First-principles data

## NaTbO2 (I41/amd)
LDA (VWN) results
largest local magnetic moment (spin contribution): 5.886 μB